We ran r²SCAN+U on NaNiIrO4 (Imma) and found that its volume per atom is 11.9 Å^3/atom.

When SrPtGa3 (Cmcm) is calculated with DFT-r2SCAN, the imaginary part of the dielectric constant due to interband transitions at 0.5 eV is 61, the imaginary part of the dielectric constant due to interband transitions at 0.75 eV is 55, the imaginary part of the dielectric constant due to interband transitions at 1 eV is 38, the imaginary part of the dielectric constant due to interband transitions at 1.25 eV is 30, the imaginary part of the dielectric constant due to interband transitions at 1.5 eV is 26 and the imaginary part of the dielectric constant due to interband transitions at 2 eV is 22.